rutile TiO2 (space group P42/mnm), Co on Ti's site, charge -2, spin 3/2, about D2h symmetry, nucleus: Co with 6 O at 2.05 to 2.08 Å, part of the defect and with the most spin / r2SCAN on HSE06 geometries (remark: not checked against measurements) / C_Q(⁵⁹Co) -92.7 MHz
rock-salt MgO, Mg-site Co, charge 0, spin 3/2, about D2h symmetry, nucleus: Co with 6 O at 2.12 to 2.13 Å, part of the defect and with the most spin / HSE06 hybrid DFT (remark: not checked against measurements) / C_Q(⁵⁹Co) -118 MHz / asymmetry of the EFG tensor 0.43